Simulation summary

r²SCAN+U gives Ni5HfO4(BO3)2 (Pnma) a d_NN(B–O) of 1.37 Å, a d_NN(Ni–O) of 1.96 Å and a d_NN(Hf–O) of 2.02 Å.
r2SCAN gives Co6AgP4 (P-6m2) a modulus of elasticity in shear of 103 GPa, a Young's modulus of 267 GPa, a Poisson ratio (ν) of 0.30, a mass per unit volume of 7.88 g/cm3, a bulk modulus under hydrostatic loading of 219 GPa and a universal anisotropy factor A_U of 0.04.
r2SCAN predicts that Ti4TaB6 (Cmmm) has a formation energy from the elements of -0.92 eV atom⁻¹.
r2SCAN gives La2Ag2O2SeS (P4mm) an electric field gradient V_zz at Se of 10.7 ×10²¹ V/m², a Se-site field-gradient asymmetry parameter of 0.00, an electric field gradient V_zz at S of 2.66 ×10²¹ V/m², a S-site field-gradient asymmetry parameter of 0.00, a magnitude of the S quadrupole coupling constant of 4.46 MHz and a highest zero-field quadrupole resonance frequency of the S nuclei of 2.23 MHz.
r²SCAN+rVV10 gives La3AgSiTe7 (P6_3) a rate of change of the band gap with pressure of -37.4 meV/GPa, a theoretical dE_g/d ln V of 1.74 eV, a theoretical change in the smallest direct energy gap per unit volumetric strain of 1.90 eV and a bulk modulus under hydrostatic loading of 46.6 GPa.
r2SCAN gives Na3MnCr3Se8 (R-3m) a mean Bader charge on sodium atoms of 0.85 e, a mean Bader charge on manganese atoms of 1.19 e, a mean Bader charge on chromium atoms of 1.29 e and a mean Bader charge on selenium atoms of -0.95 e.
r2SCAN gives LaZr2Rh2 (I4/mmm) a L* value of 77, a redness (a*) of 1, a CIELAB b* of 3 and a metric chroma C*_ab of 3.
r2SCAN predicts that BaSrAg3 (Cmcm) has a visible transmittance T_vis at a film thickness of 10 nm of 43 %, a bandwidth of hyperbolic dispersion of 0.00 eV and an average imaginary part of the interband relative permittivity (800–2500 nm) of 26.